DFT results

compound & case & functional & remark & core-level Rh 3d5/2 binding energy (from the Fermi level, calibrated to one measured line) [eV] & core-level Rh 3d5/2 binding-energy shift (relative to the substrate's own line) [eV] \\
\hline
bare Rh(111) & surface Rh atom (bonded to H and 9 Rh; level with the adsorbate-free surface's top heavy atom; one of 2 alike) beside reacted EtSH (split into C2H5S (on Rh) and H (on Rh)), coverage 1.01 per nm² & RPBE ΔSCF on r²SCAN+rVV10 geometries & its lab check passed, but had no case like this; other products may be lower & 306.81 & -0.41 \\